Simulation summary

Q: What does time-dependent LDA give for RaVS3 in P6_3/mmc, no. 194?
A: The energy of the dominant peak in the electron energy-loss spectrum from time-dependent DFT is 22.6 eV.

Task: estimate the HSE06 hybrid DFT result for LiOH in P4/nmm.
Answer: calculated E_gap 6.13 eV

Task: estimate the the Bethe-Salpeter equation (on r2SCAN's bands) result for Zn2H3(BF4) in Cm, no. 8.
Answer: Eb^BSE (lowest singlet exciton) 1.477 eV, energy offset ΔE of the lowest optically bright exciton from the lowest singlet state 0.000 meV, energy of the first non-dark singlet exciton relative to the lowest singlet 0.000 meV, total oscillator strength f_tot of the first bright exciton 6.29 per nm³, oscillator strength of the first bright exciton along its strongest polarization direction 18.9 per nm³ and ΔEST 390.8 meV

Task: estimate the PBEsol with the coupling to phonons result for YIrC in P2_13, no. 198.
Answer: electronic heat capacity coefficient γel 3.62 mJ/(mol K²)

Task: estimate the r2SCAN+U result for ZnCrMoO4 in Imma.
Answer: lowest q = 0 optical vibrational frequency among the two magnetically ordered states 134 cm⁻¹ and Γ-point spin-phonon shift 69 cm⁻¹

Task: estimate the DFT (PBEsol) result for LuPt2Si in P6_3/mmc, no. 194 (wavelength: 633, thickness: 10).
Answer: lowest of the three principal plasma energies 2.66 eV, ωp,mid/ωp,max (principal values) 1, optical reflectivity at a wavelength of 633 nm 51 %, negative of the ratio of the real to the imaginary part of the permittivity at 633 nm 0.24, lightness L* 71 and a* (redness/greenness) 8

Task: estimate the r2SCAN meta-GGA result for Sb5Te4 in C2/m, no. 12 (NSP calculation).
Answer: mean atomic volume 33.1 Å^3/atom

Q: What does isotropic Eliashberg theory in PBEsol give for BaAsH in Cmcm?
A: The isotropic Eliashberg Tc is 3.5 K.

Task: estimate the r2SCAN meta-GGA result for CaMo6S8 in R-3, no. 148.
Answer: calculated E_gap 0.00 eV
As measured, CaMo6S8 (R-3) has a band gap of 0 eV (Chevrel phase, a metal, no gap).

Task: estimate the r2SCAN meta-GGA result for LaSbO2Cl2 in Cm.
Answer: mean atomic volume 19.9 Å^3/atom

Task: estimate the r2SCAN meta-GGA result for InZrTe2 in P-6m2, no. 187.
Answer: heat of formation -0.71 eV/atom

Task: estimate the r2SCAN meta-GGA result for Ca2Al3Si in R-3m.
Answer: net magnetic moment μ 0.00 μ_B/atom

Q: What does r2SCAN+rVV10, for the best-conducting or the mean polarisation give for ScRuP in P-62m, no. 189 (wavelength: 633, thickness: 10)?
A: The lowest plasmon resonance energy (max-conductivity or avg. polarization) is 20.48 eV and the interband onset energy (interband ε₂ = 1, best-conducting or average polarisation) is 0.39 eV.

Task: estimate the r2SCAN+rVV10 result for CsTlSeS2 in Cc, no. 9.
Answer: mean atomic volume 30.0 Å^3/atom

Task: estimate the r2SCAN, for the best-conducting or the mean polarisation result for strontium hexaboride in Pm-3m, no. 221.
Answer: interband onset energy (interband ε₂ = 1, best-conducting or average polarisation) 2.23 eV

Task: estimate the r2SCAN meta-GGA result for barium digermanide in P6/mmm, no. 191.
Answer: planar-surface αs 47 %, negative of the ratio of the real to the imaginary part of the permittivity at 800 nm 0.46, optical reflectivity at a wavelength of 800 nm 53 % and daylight transmittance at a film thickness of 10 nm 35 %